formula; space group; system; functional; result
InSrGeH; P3m1; -; hybrid DFT (HSE06); calculated least direct gap 1.22 eV
Mg8Hg8Zn16OS31; Cm; -; r2SCANh; formation energy -0.99 eV per atom
CdCu2GeTe2Se2; C2; -; the study of doping limits (r2SCAN, against HSE06's band edges); "n-type doping limit below the conduction-band bottom 0.20 eV; p-type doping limit above the valence-band top -0.02 eV"
W2DyNaO8; I-4; (112)-oriented surface; DFT (r2SCAN); surface energy 0.67 J/m²